First-principles data

Compound	Space group	Theory	Mean Bader basin volume V_Bader of Ca [Å3]	Mean Bader basin volume V_Bader of Ag [Å3]	Mean Bader basin volume V_Bader of In [Å3]
In2Ag10Ca	Fmmm	r²SCAN	15.4	20.2	19.8